When Sb-doped ZnTe (F-43m, 2.8×10²⁰ cm⁻³, 1.56% of Te sites substituted) (periodic array of neutral dopants, at the undoped r2SCAN+rVV10 lattice, site symmetry -43m) is calculated with r2SCAN meta-GGA (remark: not checked against measurements), the average bond length around Sb is 2.563 Å, the magnitude of the Sb off-centring from the lattice site is 0.00 Å and the mean NN distance dNN of the replaced atom (undoped host) is 2.633 Å.

When heavily doped InGaZnO4 (R3m) in which 3.1×10²¹ antimony atoms per cm³ replace 25% of the gallium atoms (crystal with Ga and Zn in separate layers, periodic array of neutral dopants, at the undoped r2SCAN lattice, site symmetry m) is calculated with r2SCAN meta-GGA (remark: not checked against measurements), the average bond length around Sb is 2.215 Å, the minimum nearest-neighbour distance of Sb is 1.911 Å, the largest distance from Sb to a nearest neighbor is 3.019 Å, the magnitude of the Sb off-centring from the lattice site is 0.49 Å, the mean NN distance dNN of the replaced atom (undoped host) is 1.932 Å and the mean Δa/a0 (free cell) is 0.794 %.